Calculated properties

LAK on r2SCAN geometries gives an O atom (bonded to 2 In and 1 Ga at 1.80 to 2.15 Å) in low-density a-InGaZnO$_4$ (ρ = 5.53 g/cm³) (defect-free, melt-quenched sample 2) (remark: such values missed their lab check; a learned potential made the glass) a ¹⁷O quadrupole coupling constant (C_Q) of 5.52 MHz.